* ZrTa5C6 in C2/m, (100) surface, 4.8 Å film: PET-MAD-S 1.6 (machine-learned potential) surface energy 4.0 J m⁻²
* NbIrSi in Pnma, (001) surface plane, 10.9 Å thick layer: PBEsol surface energy 3.1 J m⁻²
* Zr2NbCN2 in Imm2, (010) surface plane, 9.1 Å thick layer: LDA (remark: doubtful: it includes the strain energy of another functional's geometry) surface energy 1.8 J m⁻²
* NbMoN2 in P-6m2, (11-20) surface plane, 5.8 Å thick layer: PET-MAD-S 1.6 (machine-learned potential) surface energy 2.6 J m⁻²
* CdZn2S3 in I-4m2, (100) surface plane, 7.9 Å thick layer: PET-MAD-S 1.6+D3(BJ) (machine-learned potential) surface energy 0.6 J m⁻²
* Ga4AlP5 in I-4, (100) surface plane, 4.4 Å thick layer: PET-OMAD-S (machine-learned potential) surface energy 1.3 J m⁻²
* InGa2As3 in P3m1, (11-20) surface plane, 4.2 Å thick layer: MACE-MPA-0 (machine-learned potential) surface energy 0.4 J m⁻²
* Ga2AsSb in P3m1, (11-20) surface plane, 8.4 Å thick layer: PBE surface energy 0.4 J m⁻²
* PdNiBi2 in P-3m1, (11-20) surface plane, 4.2 Å thick layer: PBEsol surface energy 0.7 J m⁻²
* HfTiGe2Si2 in C2, (100) surface plane, 6.5 Å thick layer: MACE-MPA-0 (machine-learned potential) surface energy 1.5 J m⁻²
* half-Heusler LuPtBi in F-43m, (110) surface, 4.7 Å film: optB88-vdW (remark: doubtful: it includes the strain energy of another functional's geometry) surface energy 1.0 J m⁻²
* In2GaP2Sb in P3m1, (11-20) surface plane, 6.4 Å thick layer: PET-MAD-S 1.6 (machine-learned potential) surface energy 0.5 J m⁻²